HISS+SOC gives a (101)-oriented surface of BeCu2I4 (space group I-42m, tetragonal) (10.5 Å film) a calculated minimum direct band gap of 4.276 eV.
DFT-HSE06 predicts that Mg2Cd2ZnS5 (space group Cm, monoclinic) has a calculated minimum direct band gap of 3.063 eV.
DFT-HSE06 predicts that a (010)-oriented surface of ordered In0.5Al0.5Se (space group P-1, triclinic) (10.1 Å film) has a calculated minimum direct band gap of 2.053 eV.
DFT-HSE06 predicts that AcTlSe2 (space group R-3m, rhombohedral) has a calculated minimum direct band gap of 2.500 eV.
GLLB-SC predicts that an atomically thin sheet of HfSHBr (space group R3m, rhombohedral) (2 layers) has a calculated minimum direct band gap of 1.823 eV.
DFT-HSE06 gives a (001)-oriented surface of gallium orthovanadate (space group C2/m, monoclinic) (12.4 Å film) a calculated minimum direct band gap of 3.737 eV.
DFT-HSE06 gives RbClF (space group I4/mmm, tetragonal) a calculated minimum direct band gap of 4.933 eV.
mBEEF predicts that a (10-10)-oriented surface of LISe (space group R-3m, rhombohedral) (6.7 Å film) has a calculated minimum direct band gap of 1.775 eV. When bulk LiInSe2 (Pna21) is measured, the band gap is 2.86 eV.
DFT-HSE06 predicts that a (11-20)-oriented surface of In2Al3P4Sb (space group R3m, rhombohedral) (4.1 Å film) has a calculated minimum direct band gap of 2.642 eV.
HISS gives a (001)-oriented surface of aluminium phosphide (space group P42/mnm, tetragonal) (15.6 Å film) a calculated minimum direct band gap of 2.937 eV. Experiment gives bulk AlP (F-43m) a smallest direct gap of 3.56 eV (300 K).
DFT-r2SCAN predicts that a (110)-oriented surface of CsVCl6 (space group F-43m, cubic) (10.6 Å film) has a calculated minimum direct band gap of 1.029 eV.
HSE06@PBE gives the (010) surface of Ga6PAs5 (space group Cm) (11.9 Å film) a calculated minimum direct band gap of 1.856 eV.